Compound; System; Functional; Remark; Adsorption energy (negative if bound) [eV]
SiCl₄/α-cristobalite SiO₂(101) with 4.9 F nm⁻²; adsorbed as the whole molecule, 0.61 per square nanometre; RPA+rSE@PBEsol//r2SCAN+rVV10; not checked against measurements; -0.33